compound, system, method, remark, transition-state energy relative to the separated reactants [eV], Ea from the adsorbed state [eV], "ETS(inhibited) − ETS(uninhibited), each at its best site [eV]"
methylated amorphous SiO₂ with 2.8 × 10¹⁴ Si-CH₃/cm² and 1.4 × 10¹⁴ OH/cm² (SiOCH model), "reaction Ru(tmm)(CO)3 → Ru(tmm)(CO)2* + CO (Ru(tmm)(CO)3 = tricarbonyl(trimethylenemethane)ruthenium) at a full inhibitor layer of butyltrihydroxysilane (bound by Si(nBu)(OH)3 → SiC4H11O3* + H*; 2.8 per nm²), less one molecule per cell,, 1.45 nm² of surface per supercell", r²SCAN+rVV10, "not checked against measurements; from a constrained structure, not a true saddle; one patch of a glass that a learned potential made; the slab may have a lower form", 1.31, 2.12, 0.11